Calculated properties

Calculations on one adsorbed Ir atom on the bare (100) surface of TiN with r2SCAN+rVV10 yield a distance to the nearest Ti atom (at the easiest hop's saddle) of 2.36 Å, a height above the clean surface's outermost atom (at the easiest hop's saddle) of 1.99 Å, a Bader charge (at the easiest hop's saddle) of -0.85 e and a magnitude of its Hirshfeld spin moment (at the easiest hop's saddle) of 0.00 μB.

Calculations on PH3 adsorbed on Ru(0001)-(2×2)-O with 0.25 ML O in hcp hollows (coverage 0.99 × 10¹⁴ cm⁻², molecular state) with rev-vdW-DF2 (remark: at best metastable, as a reacted form is lower in r2SCAN+rVV10) yield a shortest bond from adsorbate P to surface Ru of 2.32 Å.

With r2SCAN on HSE06 geometries, we obtain for the H–vacancy complex (H_i–V_N) in beta-Si3N4 (charge +1, spin 1/2, on the N site with 3 Si at a mean 1.73 Å, about Cs symmetry, nucleus: N with 3 Si at 1.71 to 1.74 Å, 3.8 Å from the atom with the most spin, mean of 2 alike) (remark: this charge is never the stable one) a quadrupole coupling eQVzz/h of ¹⁴N of -2.13 MHz and a net spin on the atom (in its Voronoi cell) of 0.024 electrons.

With r²SCAN, we obtain for an O self-interstitial in MgO in Fm-3m, #225 (in the q = -2 charge state) (remark: such values missed their lab check) an initial-state O 1s binding-energy shift from the perfect crystal (one atom 0.0 Å from the defect's centre) of -4.78 eV, an initial-state O 1s binding-energy shift from the perfect crystal (mean over 4 atoms 2.3 Å from the defect's centre) of -2.71 eV and an initial-state O 1s binding-energy shift from the perfect crystal (mean over 7 atoms 3.5 Å from the defect's centre) of -0.72 eV.

With DD-r2SCAN, we obtain for a vacancy of As in zinc-blende GaAs in F-43m (net spin 1 μB at charge 0 and 0 μB at charge -1) (remark: one charge is never the lowest (negative U); from an extrapolated curve; such values missed their lab check) a relaxation energy (charge 0, from the geometry of charge -1) of 0.49 eV.

Calculations on the reaction CH2CHCH* → CH2CHC* + H* on Ir(211) with rev-vdW-DF2 yield a C-H distance in the transition state (breaking bond) of 1.45 Å, a magnitude of the transition state's imaginary frequency (rigid slab) of 757 cm-1, a net Bader charge on the adsorbate in the transition state of -0.39 e and a zero-point correction to the forward barrier of -0.15 eV.

Calculations on hydroxylated anatase TiO2(001) with 4.7 terminal OH/nm² after adsorption of 6.2 HCl/nm² (A = 1.28 nm² per surface cell) with r2SCAN+rVV10 (remark: from a provisional projection) yield a mean H-O ICOHP (added H bonded to 1 O) of -8.73 eV and a mean H-O bond order ICOBI (added H bonded to 1 O) of 0.70.

Calculations on RuO4 adsorbed on a full inhibitor layer of HCOOH (bound by HCOOH + OH* → CHO2* + H2O; 1.4 per nm²), less one molecule per cell, on methylated amorphous SiO2 (a model of SiOCH), with 2.8 Si-CH3 and 1.4 OH per nm² (1.45 nm² cell, gas at 10 Pa) with transition-state theory on ωB97M-V//r2SCAN+rVV10 (remark: not checked against measurements; one patch of a glass that a learned potential made; the slab may have a lower form; with estimated vibrations) yield a log10 of the equilibrium fractional coverage by the intact molecule, ignoring reactions (250 °C) of -6.8.